{"formula": "Nb2AuC", "sg": "P63/mmc", "case": "B-for-C substitution (BC), 1 in 8", "xc": "r²SCAN", "density of states within about 0.4 eV of the Fermi energy [states/eV per atom]": 0.531}
{"formula": "LaNi4Si", "sg": "Cmmm", "case": "Zr-for-La substitution (ZrLa), 1 in 6", "xc": "BEEF-vdW", "density of states within about 0.4 eV of the Fermi energy [states/eV per atom]": 0.638}
{"formula": "Hf3TiW4As8", "sg": "Cm", "xc": "GGA-PBEsol", "density of states within about 0.4 eV of the Fermi energy [states/eV per atom]": 0.402, "mixing enthalpy with respect to Pmc21 TiWAs2 and Pmc21 HfWAs2 [meV atom⁻¹]": 6.318}
{"formula": "ScNbCo4", "sg": "F-43m", "case": "neutral O interstitial, 24-atom cell", "xc": "GGA-PBEsol", "density of states within about 0.4 eV of the Fermi energy [states/eV per atom]": 1.227}
{"formula": "PtNi3", "sg": "P63/mmc", "case": "Mn-for-Ni substitution (MnNi), 1 in 18", "xc": "HSE", "remark": "doubtful: the cells may be in different spin or electronic states, so their differences needn't come from the stated change", "density of states within about 0.4 eV of the Fermi energy [states/eV per atom]": 0.303, "degree of spin polarisation around E_F [%]": -39.46, "net spin magnetic moment per cell [μ_B]": 22.47, "maximum atom-resolved spin moment [μ_B]": 4.000}
{"formula": "TiRuNiAl", "sg": "F-43m", "case": "Mn substituting for Ni, 1 in 8", "xc": "rev-vdW-DF2", "density of states within about 0.4 eV of the Fermi energy [states/eV per atom]": 0.594}
{"formula": "Ca3Ni2Sn4", "sg": "C2/m", "xc": "HSE", "density of states within about 0.4 eV of the Fermi energy [states/eV per atom]": 0.381}
{"formula": "HfFeB4", "sg": "Cmmm", "case": "Ga-for-B substitution (GaB) (site 2 of 3), 1 in 16", "xc": "r²SCAN", "density of states within about 0.4 eV of the Fermi energy [states/eV per atom]": 0.334}
{"formula": "Sc2InSe", "sg": "R-3m", "xc": "GGA-PBEsol", "density of states within about 0.4 eV of the Fermi energy [states/eV per atom]": 0.512}
{"formula": "Ta2Pd9Zn", "sg": "P4/mmm", "case": "neutral vacancy on the Ta sublattice (VTa), 24-atom cell", "xc": "r²SCAN", "density of states within about 0.4 eV of the Fermi energy [states/eV per atom]": 0.613}
{"formula": "2H-TaS2", "case": "Cd-for-Ta substitution (CdTa), 1 in 8", "xc": "rVV10", "density of states within about 0.4 eV of the Fermi energy [states/eV per atom]": 0.582}
{"formula": "Nb12Al13Co", "sg": "Cm", "case": "close pair", "xc": "BEEF-vdW", "density of states within about 0.4 eV of the Fermi energy [states/eV per atom]": 0.609}